* dissociation of adsorbed Al(N(CH<sub>3</sub>)<sub>2</sub>)(Cp) into adsorbed Al(N(CH<sub>3</sub>)<sub>2</sub>) and adsorbed Cp on the Al/Ru-terminated RuAl(110) surface: rev-vdW-DF2 (remark: this method missed its lab check; an adsorbate's ring lies on the surface, and has nearly left its metal) E<sub>TS</sub> − E<sub>IS</sub>, with the adsorbed reactant as initial state 0.41 eV
* surface step Mo(PF<sub>3</sub>)<sub>6</sub>* → Mo(PF<sub>3</sub>)<sub>5</sub>* + PF<sub>3</sub>* on Si-terminated tetragonal MoSi<sub>2</sub>(112) with a preadsorbed H coverage of 2.4 nm⁻², in-plane cell area 1.65 nm²: RPBE//rev-vdW-DF2 (remark: the reactant is unbound in this method, so this means little) E<sub>TS</sub> − E<sub>IS</sub>, with the adsorbed reactant as initial state 1.49 eV
* the reaction Ir(EtCp)(cod)* → Ir(cyclo[CCH2CH2CHCHCH2CH2CH])(EtCp)* + H* on Ir(111) precovered with 5.6 CO per nm², 1.61 nm² cell, cod: 1,5-cyclooctadiene: RPBE//rev-vdW-DF2 (remark: the barrier may be too high, as the path starts above the reactants' lowest state; the reactant is unbound in this method, so this means little) E<sub>TS</sub> − E<sub>IS</sub>, with the adsorbed reactant as initial state 2.14 eV
* CH<sub>2</sub>C_ad → CHC_ad + H_ad on the (010) facet of ScSi terminated by both Sc and Si (axis lengths c < a < b): RPBE//rev-vdW-DF2 E<sub>TS</sub> − E<sub>IS</sub>, with the adsorbed reactant as initial state 0.96 eV
* cleavage of the ring–SiI<sub>3</sub> bond in cyclo[CH(SiI<sub>3</sub>)CHCHCHCH]*, giving (Cp)* and SiI<sub>3</sub>*, on the (010) face of NiSi terminated by Ni/Si (axes b < a < c): optB88-vdW//rev-vdW-DF2 (remark: the same calculation in rev-vdW-DF2 missed its lab check) E<sub>TS</sub> − E<sub>IS</sub>, with the adsorbed reactant as initial state 0.98 eV, E<sub>TS</sub> relative to the gas-phase reactant -1.53 eV
* adsorbed cyclo[C(CH<sub>3</sub>)(SiCl)CHCHCHCH] → adsorbed methylcyclopentadienyl + adsorbed SiCl on ZrSi<sub>2</sub>(021), Si-terminated, axes c < a < b: r2SCAN+rVV10//rev-vdW-DF2 (remark: the same calculation in rev-vdW-DF2 missed its lab check) E<sub>TS</sub> − E<sub>IS</sub>, with the adsorbed reactant as initial state 0.25 eV
* reaction Hacac* → acac* + H* on Al/Cu-terminated θ-CuAl2(101), Hacac: acetylacetone (enol), acac: acetylacetonate: rev-vdW-DF2 (remark: this method missed its lab check) E<sub>TS</sub> − E<sub>IS</sub>, with the adsorbed reactant as initial state 0.36 eV, E<sub>TS</sub> relative to the gas-phase reactant -0.86 eV
* the reaction N2O* → N2* + O* on Ru(0001) precovered with 1.3 hfac per nm², 1.59 nm² cell, hfac: hexafluoroacetylacetonate: rev-vdW-DF2 (remark: this method missed its lab check on clean surfaces' barriers) E<sub>TS</sub> − E<sub>IS</sub>, with the adsorbed reactant as initial state 0.11 eV, E<sub>a</sub>,rev (from separately adsorbed products) 3.11 eV, E<sub>TS</sub> relative to the gas-phase reactant -1.09 eV
* bond-breaking step that turns adsorbed CH<sub>3</sub>CH(CH<sub>2</sub>)NCHCNC(CH<sub>3</sub>)CH<sub>3</sub> into adsorbed CH<sub>3</sub>CH(CH)NCHCNC(CH<sub>3</sub>)CH<sub>3</sub> plus hydrogen adatom on Co/Si-terminated CoSi<sub>2</sub>(110): RPBE//rev-vdW-DF2 E<sub>TS</sub> − E<sub>IS</sub>, with the adsorbed reactant as initial state 0.52 eV
* the reaction Ni(PF3)4* → Ni(PF3)3* + PF3* on Al/Ni-terminated NiAl(110) precovered with 2.4 CH3 per nm², 1.64 nm² cell: RPBE//rev-vdW-DF2 (remark: the reactant is unbound in this method, so this means little) E<sub>TS</sub> − E<sub>IS</sub>, with the adsorbed reactant as initial state 1.57 eV
* IrH(PF<sub>3</sub>)<sub>4</sub> dissociation into IrH(PF<sub>3</sub>)<sub>3</sub> and PF<sub>3</sub> on the Si-terminated (011) surface of IrSi (lattice axes b < a < c): rev-vdW-DF2 (remark: this method missed its lab check) E<sub>TS</sub> − E<sub>IS</sub>, with the adsorbed reactant as initial state 0.24 eV, E<sub>TS</sub> relative to the gas-phase reactant -0.70 eV
* the reaction HfNI2* → HfNI* + I* on Hf/N-terminated HfN(100): r2SCAN+rVV10//rev-vdW-DF2 (remark: the same calculation in rev-vdW-DF2 missed its lab check) E<sub>TS</sub> − E<sub>IS</sub>, with the adsorbed reactant as initial state 0.61 eV
* the reaction Pt(CH3)2(Cp)* → Pt(CH3)2* + (Cp)* on Pt(111): optB88-vdW//rev-vdW-DF2 (remark: the same calculation in rev-vdW-DF2 missed its lab check; an adsorbate's ring lies on the surface, and has nearly left its metal) E<sub>TS</sub> − E<sub>IS</sub>, with the adsorbed reactant as initial state 0.33 eV
* the reaction Ti(CH3CH(CH3)O)3(CH3C(CH3)O)* → Ti(CH3CH(CH3)O)3* + CH3C(CH3)O* on Si/Ti-terminated C54-TiSi2(131) (axes a < b < c): r2SCAN+rVV10//rev-vdW-DF2 (remark: the same calculation in rev-vdW-DF2 missed its lab check) E<sub>TS</sub> − E<sub>IS</sub>, with the adsorbed reactant as initial state 0.82 eV
* adsorbed SiCl<sub>4</sub> → adsorbed SiCl<sub>3</sub> + adsorbed Cl on Co/Si-terminated CoSi(100) bearing 2.6 acac ligands per nm², 1.56 nm² cell, acac: acetylacetonate: optB88-vdW//rev-vdW-DF2 (remark: the same calculation in rev-vdW-DF2 missed its lab check on clean surfaces' barriers) E<sub>TS</sub> − E<sub>IS</sub>, with the adsorbed reactant as initial state 1.39 eV, E<sub>TS</sub> relative to the gas-phase reactant 0.78 eV
* reaction MoO2(acac)2* → MoO2(CH3C(O)CC(CH3)O)(acac)* + H* on Mo(110) precovered with 4.6 O per nm², 1.75 nm² cell, acac: acetylacetonate: r2SCAN+rVV10//rev-vdW-DF2 (remark: the same calculation in rev-vdW-DF2 missed its lab check on clean surfaces' barriers) E<sub>TS</sub> − E<sub>IS</sub>, with the adsorbed reactant as initial state 0.67 eV, E<sub>TS</sub> relative to the gas-phase reactant -5.48 eV, ΔΔE_TS (covered − clean, each vs. gas phase) 0.50 eV